Calculated properties

Task: estimate the optB88-vdW//r2SCAN+rVV10 result for GaCl3 adsorbed on non-crystalline SiO2 with 4.1 surface OH groups per square nanometer (supercell area of 1.45 nm²) (remark: not checked against measurements; one patch of a glass that a learned potential made; the slab has a lower form).
Answer: molecular adsorption energy, E(surface + molecule) − E(surface) − E(molecule) -1.25 eV